Simulation summary

Crystal  Symmetry  System  Method  Remark  Result
amorphous InGaZnO_x (In/Ga/Zn molar ratio 3/1/2)  -  O atom (neighbours In at 2.03 Å (which has 5 O), In at 2.05 Å (6 O), In at 2.08 Å (6 O)), quenched structure 3, no defects, broadening of 1 eV, energy axis shifted so the ZnO peak matches experiment  r2SCAN with half a core hole  such values missed their lab check; a learned potential made the glass  O K-edge absorption onset at a cross section of 0.25 Mb 531.69 eV; center of mass of the O K-edge XAS spectrum between 528 and 548 eV 538.63 eV; O K-edge XAS peak position (1st of 3 peaks) 533.8 eV; position of the 2nd of 3 oxygen K-edge absorption peaks 539.1 eV; energy of the 3rd of 3 absorption maxima at the oxygen K edge 544.4 eV
a-TiO$_2$  -  reaction Ti-O + H2O → Ti-OH + H-O of one molecule with one Ti-O bond, attack at the Ti of one TiO6 unit, 1.77 Å bond taken as typical, leaving O shared by 2 Ti with a bridging angle of 155°  PBE0-D3(BJ) on r2SCAN+rVV10 geometries  barely checked against measurements; a learned potential made the glass; other bonds change too; probably about 0.2 eV too low, to judge by coupled cluster on molecules; the search is unsure in glasses with a metal; the attacked bond doesn't fully break  relative TS energy ΔE$_{TS}$ (w.r.t. the gas-phase reactant and guest-free glass) 1.05 eV
dissociation of adsorbed PO into adsorbed O and P on Mo(110)  -  -  RPBE//rev-vdW-DF2  not checked against measurements  ΔE$_r$ (each adsorbed species calculated separately) -1.77 eV
β-Si$_3$N$_4$  -  substitutional vanadium impurity at the silicon site  DFT-r2SCAN  -  unpaired-electron count n$_{unp}$ at a net charge of +1 0.0; unpaired-electron count n$_{unp}$ at a net charge of 0 1; unpaired-electron count n$_{unp}$ at a net charge of -1 2; unpaired-electron count n$_{unp}$ at a net charge of -2 3; local magnetic moment on the V atom in charge state 0, within its PAW sphere 0.97 μ_B; local magnetic moment on the V atom in charge state -1, within its PAW sphere 1.76 μ_B
CH$_3$CNHCH$_3$ on the (10$\bar{1}$5) surface of ruthenium  -  -  rev-vdW-DF2  -  shortest adsorbate-to-substrate C–Ru bond distance 2.04 Å; shortest adsorbate-to-substrate N–Ru bond distance 2.17 Å; C–C bond length in the adsorbate 1.50 Å; length of the longest C-N bond within the adsorbed species 1.47 Å
initially clean Ir(111) after adsorption of 5.2 N atoms per nm²  -  removal of one surface atom as Ir(g), 0.76 nm² surface cell  r2SCAN+rVV10  not checked against measurements; an upper bound  lowest removal energy found among the sites, with any ligands supplied by the surface 8.94 eV
wurtzite ZnO with Cd on 25% of the cation sites  -  (0001) film at -1% biaxial strain, one quasi-random Zn36Cd12O48 cell, single domain  DFT (LDA)  not checked against measurements; the gap is narrow, which makes responses unsure  stiffness matrix element C11 195 GPa; stiffness matrix element C12 133 GPa; stiffness matrix element C13 123 GPa; stiffness matrix element C33 220 GPa; stiffness matrix element C44 29 GPa
amorphous InZnO_x (In/Zn = 1/1)  -  O atom (bonded to 2 In and 2 Zn; 3.38 Å from the defect) at an O vacancy (charge +2; the missing O was bonded to 2 In and 1 Zn; nearest metals In at 2.1 Å, Zn at 2.2 Å, In at 2.3 Å, Zn at 2.9 Å and In at 2.9 Å)  DFT-r2SCAN  not checked against measurements; a learned potential made the glass; without the cell's charged background, about 0.2 eV higher per unit of positive charge; with the core hole its sign may differ  initial-state contribution to the O 1s binding energy shift from the average over O atoms in the defect-free film -0.03 eV; change in the atom's initial-state O 1s binding energy on introducing the defect -0.03 eV
Al  Fm-3m  cleavage through a sheet of In on Al sites in the (111) plane, 3.63 In per nm² or 1 per 4 primitive cells of the plane, neutral cell, cut between atomic planes 2.30 Å apart  RPBE on rescaled r2SCAN geometries  not checked against measurements  change in unrelaxed cleavage energy per In atom with respect to the pristine crystal -0.58 eV; critical stress σ$_c$ for rigid cleavage, estimated at the r²SCAN peak-stress opening 8.40 GPa; relative shift of the maximum traction from the pure-crystal value, estimated at the opening of maximum traction in r2SCAN -22.3 %
amorphous InGaZnO_x (In/Ga/Zn molar ratio 2/2/1)  -  O atom (bonded to 2 Ga and 1 Zn at 1.85 to 1.94 Å), quenched, defect-free, sample ID 8  HSE06 on r2SCAN geometries  such values missed their lab check; a learned potential made the glass  ¹⁷O QCC (C_Q) 6.38 MHz
amorphous InGaZnO4 of low density (4.75 g/cm³)  -  In atom (bonded to 5 O; 3.10 Å from the defect) at interstitial H (charge -1; as H on metal; nearest metals Ga at 1.6 Å, In at 2.9 Å, Zn at 2.9 Å, In at 3.1 Å and Zn at 3.1 Å)  DFT-r2SCAN  not checked against measurements; a learned potential made the glass; the structure isn't a minimum in HSE06; usually not the lowest form at this charge; includes a lasting rearrangement of the glass; without the cell's charged background, about 0.2 eV higher per unit of positive charge; with the core hole its sign may differ  initial-state contribution to the In 1s binding energy shift from the average over In atoms in the defect-free film -0.30 eV; change in the atom's initial-state In 1s binding energy on introducing the defect -0.03 eV
reactant complex of the gas-phase protolysis MoO2Br2 + (CH3)2NNH2 → MoO2(CH3N(CH3)NH)Br + HBr  -  spin singlet  ωB97X-D3(BJ)  -  d(Mo–Br) for the bond broken by the reaction 2.49 Å; Mayer bond order of the reaction's scissile Mo–Br bond 0.90; d(H–N) for the bond broken by the reaction 1.02 Å; Mayer bond order of the reaction's scissile H–N bond 0.97; d(Mo–N) for the bond formed by the reaction 2.32 Å; molybdenum-nitrogen bond order from Mayer analysis for the bond that the reaction forms 0.48
Ge-Si bond oxidation in an aqueous medium with H$_2$O$_2$ as the oxidizing agent (SiGe represented by a Ge(SiH$_3$)(OH)$_2$-SiH$_3$ cluster)  -  1 further explicit water, etchant at 1 mol/L, multistep oxidation  ωB97M-V/SMD//B3LYP-D4  this method missed its lab check  electronic energy of the pre-reaction complex with respect to the separated reactants -37.4 kJ mol⁻¹; electronic energy of the first saddle point (Si–O bond making with 2 H transfers) relative to the separated-reactant asymptote 34.6 kJ mol⁻¹; electronic energy of the first intermediate relative to the separated reactants (with the bond whole) 26.6 kJ/mol; ΔE(TS2, Ge–Si cleavage) relative to separated reactants 37.3 kJ mol⁻¹; electronic energy of the second intermediate relative to the separated reactants (with the bond broken and nothing in its place) -27.3 kJ/mol; electronic energy of the third transition state relative to the separated reactants (Ge-O forms, O-O breaks and 2 H transfers) 23.3 kJ/mol
interstitial H near Si$_3$N$_4$-covered polar faces of GaN  -  0.2 Å into the amorphous Si3N4 from interface 2, the N face, (000-1), of GaN against Si3N4, bonded to 1 N at charge +1, bonded to 1 N at charge -1  HISS  one site in one model; shallow levels aren't counted; the H stays a proton, with its electrons on the stack's own atoms; its depth differs with its charge  most stable defect charge state with the Fermi energy at the valence-band maximum of GaN 1 e; favored charge state under n-type-limit conditions, E$_F$ = E$_C$ of GaN -1 e
SiF$_2$* on Si-terminated PtSi(011) (setting with b < a < c)  -  -  detailed balance with unit sticking on RPBE//rev-vdW-DF2  the same calculation in rev-vdW-DF2 missed its lab check on binding energies  log10 of the desorption rate constant in s⁻¹ at 200 °C 2.5; log10 of the desorption rate constant in s⁻¹ at 300 °C 5.0; log10 of the desorption rate constant in s⁻¹ at 400 °C 6.7
gas-phase reaction FeCpCl(CO)2 → FeCpCl(CO) + CO  -  -  PBE0-D3(BJ)  -  R(Fe-C_LG) in the reactant, LG = leaving group 1.768 Å; total WMBO to the leaving ligand 0.88; reciprocal of the compliance constant of the bond that breaks 290 N/m; total Bader charge of the departing ligand in the reactant complex -0.10 e; D$_e$ to unrelaxed fragments 154 kJ mol⁻¹